According to SCAN, neutral Mg on the In site in rhombohedral Mg2InN (space group R-3m, #166) (28-atom simulation cell, with respect to the elemental phases) (remark: doubtful: it includes the strain energy of another functional's geometry) has a formation enthalpy of 0.1 eV.
At the SevenNet-l3i5 (machine-learned potential) level, triclinic Li2Sc2TiRu3O12 (space group P1, #1) shows a mean atomic volume of 10 Å³/atom.
At the Stillinger-Weber (force field) level, monoclinic CdHgZn2S4 (space group Cm, #8) shows a mean atomic volume of 22 Å³/atom.
According to hybrid DFT (HSE06), a tetragonal AuIn8(100) slab (space group I4/mmm, #139) (film thickness 9.8 Å) has a mean density of states in a window of roughly ±0.2 eV centred on E_F of 0.319 states/eV per atom.
According to SG4, monoclinic RbGeF2Cl (space group P21/m, #11) has a computed band gap of 3.8 eV.
According to hybrid DFT (HSE06), a neutral native Y interstitial in hexagonal Y6NiSb2 (space group P-62m, #189) (27-atom host supercell) (remark: doubtful) has a M_tot per cell of 5.641 μB.
According to hybrid DFT (HSE06), trigonal BaSrGa4O8 (space group P-31m, #162) has a computed maximum gap around the Fermi energy of 4.587 eV and a computed HOMO-LUMO energy gap ΔE_HL of 4.587 eV.
At the r²SCAN+SOC level, a neutral Ta vacancy in TaV2Si6 (space group C222) (36-atom cell, from the pure elements) (remark: doubtful: it includes the strain energy of another functional's geometry) shows a formation enthalpy of 3.4 eV.
At the r²SCAN+D4+SOC level, a monoclinic Rb3BAs2(110) slab (space group C2/c, #15) (film thickness 19.5 Å) (remark: doubtful: it includes the strain energy of another functional's geometry) shows a surface energy σ of 0.3 J/m².
At the rVV10+SOC level, tetragonal NbVB (space group I4/mmm, #139) shows a lowest optical phonon frequency at Γ (imaginary shown as negative) of 183.8 cm-1.
At the rVV10+SOC level, a rhombohedral hexalithium uranate(10-11) slab (space group R-3m, #166) (film thickness 10.3 Å) (remark: doubtful: it includes the strain energy of another functional's geometry) shows a surface energy σ of 0.6 J/m².
At the r²SCAN+D3(BJ) level, orthorhombic RbLiBr2 (space group Immm, #71) shows an enthalpy of formation of -2.0 eV atom⁻¹.
According to PET-OMat-S (machine-learned potential), an Ir substitutional on Nb in Cr3Si-type triniobium aluminide (1-in-24 replacement) has a ΔE_sub of -1.3 eV.
According to DFT (r2SCAN), a Sn substitutional on Ti (site 2 of 4) in tetragonal ZrTiN2 (space group P4mm, #99) (Sn doping level: 25%) has a unit cell dimension a of 3.177 Å, a c-axis length of 18.26 Å, an average distance from the dopant site to its 6 nearest neighbors of 2.319 Å and a relative change in volume per atom of 5.435 %.
At the DFT (r2SCAN) level, a tetragonal Tl2ZnF4(100) slab (space group I4/mmm, #139) (film thickness 10.3 Å) shows an ionization potential of 6.3 eV.
At the DFT (r2SCAN) level, monoclinic In2Al2P3Sb (space group Cm, #8) (remark: doubtful: the gap is so narrow that the bands may be crossed or inverted) shows a computed band gap of 0.1 eV.
According to DFT (LDA), an orthorhombic Ag2SbTe2Se(110) slab (space group Cmc21, #36) (film thickness 12.4 Å) has a work function of 5.3 eV.
At the GAM level, a Mn substitutional on Al in Heusler TaCo2Al (1-in-8 replacement) (remark: doubtful: it includes the strain energy of another functional's geometry) shows a ΔE_sub of 0.9 eV.
At the r²SCAN+rVV10 level, an orthorhombic Ge3O4(010) slab (space group Pbam, #55) (film thickness 20.9 Å) shows an ionization potential of 5.8 eV.
According to DFT (LDA), orthorhombic Au4Pd3 (space group Immm, #71) has a mean density of states in a window of roughly ±0.4 eV centred on E_F of 0.734 states/eV per atom.
According to r²SCAN+D3(BJ)-ATM, a rhombohedral InAl4AsSb4(11-20) slab (space group R3m, #160) (film thickness 4.3 Å) has a computed minimum direct band gap of 1.898 eV.
According to MACE-MPA-0 (machine-learned potential), tetragonal Ca2Pb2Te3S (space group I4/mmm, #139) has a bulk modulus B_0 of 40 GPa.
According to SCAN+rVV10, a Li substitutional on Mo in α-molybdenum(VI) oxide (Li doping level: 12.5%) has a M_tot per cell of 1 μB and a highest spin moment of any atom of 0.839 μB.
At the DFT (r2SCAN) level, an orthorhombic V2Ru(001) slab (space group Cmcm, #63) (film thickness 8.4 Å) shows a surface energy σ of 3.0 J/m².
At the DFT (PBEsol) level, a (100)-cut slab of Mg2Ir3Zn6 (around 9 Å in thickness, indices relative to the ordered structure's axes) shows a unit cell dimension a of 3.702 Å, a cell length b of 9.690 Å, an average nearest-neighbor distance of 2.566 Å and a thickness between the outermost atoms of 7.757 Å.
According to hybrid DFT (HSE06), an Au substitutional on Li in rhombohedral Li2BaMg2Si2 (space group R-3m, #166) (1-in-14 replacement) has a mean density of states in a window of roughly ±0.4 eV centred on E_F of 0.092 states/eV per atom.
According to r²SCAN+D3(BJ)+SOC, a rhombohedral ScIr2Ga4(0001) slab (space group R-3m, #166) (film thickness 6.9 Å) has a surface energy σ of 1.8 J/m².
At the DFT (r2SCAN) level, a neutral Y vacancy in hexagonal Mg3Y3CuGe2 (space group P-62m, #189) (27-atom host supercell) shows a mean density of states in a window of roughly ±0.4 eV centred on E_F of 0.331 states/eV per atom.
According to r²SCAN+rVV10, a Rb substitutional on Cs in hexagonal CsCaAt3 (space group P63/mmc, #194) (1-in-6 replacement) (remark: doubtful: it includes the strain energy of another functional's geometry) has a ΔE_sub of 0.4 eV.
At the vdW-DF2 level, a tetragonal AgCu9(110) slab (space group P4/mmm, #123) (film thickness 7.3 Å) (remark: doubtful: it includes the strain energy of another functional's geometry) shows a surface energy σ of 0.8 J/m².
At the DFT (r2SCAN) level, a freestanding sheet of Ni2SeS3 shows an electron affinity (EA) of 5.2 eV.
According to AM05, a B substitutional on Si in X1-lanthanum oxyorthosilicate (1-in-4 replacement) has a M_tot per cell of 0.999 μB and a highest spin moment of any atom of 0.505 μB.